First-principles data

| formula | system | functional | remark | relative energy of substitutional N, referenced to the most stable N state there [eV] | relative stability of the N interstitial (energy above the lowest-energy N state there) [eV] |
|---|---|---|---|---|---|
| N diffusion along the coherent interface of Rh(111) with Ru(0001) | matched at 1:1 surface cells, rotated by 0°, Ru strained by -0.6% and -0.6% | DFT (PBEsol) | the same calculation in r2SCAN missed its lab check; an idealized interface | 1.39 | 0.00 |